First-principles data

crystal; case; functional; remark; In 1s BE shift (initial state only) vs. mean In BE of the defect-free film [eV]
low-density amorphous InGaZnO4 (4.75 g/cm³); "In atom (neighbours O at 2.04, 2.11, 2.13, 2.16 and 2.20 Å; nearest metal In at 3.18 Å), quenched sample no. 6, free of defects"; r2SCAN meta-GGA; "not checked against measurements; a learned potential made the glass"; -0.06